PBE+D3(BJ) run on VSSe [P3m1], +1% biaxial strain in the (0001) plane finished: average volume per atom = 18.0 Å³/atom